First-principles data

With derived from Berry phases for the Born charges (r2SCAN+U), we obtain for SrV₂O₅ (space group No. 59) a largest principal Born effective charge of V of 4.04 e.

With derived from Berry phases for the Born charges (r2SCAN+U), we obtain for AlVO₃ (space group No. 148) a largest principal Born effective charge of V of 4.02 e.

With derived from Berry phases for the Born charges (r2SCAN+U), we obtain for β-VTeO₄ a largest principal Born effective charge of V of 4.38 e.

Calculations on LuV₂O₆ (space group No. 2) with derived from Berry phases for the Born charges (r2SCAN+U) yield a largest principal Born effective charge of V of 6.58 e.

With derived from Berry phases for the Born charges (r2SCAN+U), we obtain for NiVO3 (space group P-1) a largest principal Born effective charge of V of 6.24 e.